Q: What does r2SCAN+rVV10 give for monoclinic ordered SnSe0.25S0.75 (Pm, no. 6)?
A: The mean Bader basin volume (Sn) is 23.1 Å³, the mean Bader basin volume (Se) is 29.1 Å³ and the mean Bader basin volume (S) is 26.8 Å³.